Simulation summary

[LDA] Ir-Sn compound IrSn2 (No. 225), Ti dopant on a Sn site (Ti_Sn), substituted fraction x = 1/16: density of states within about 0.4 eV of the Fermi level = 0.448 states/eV per atom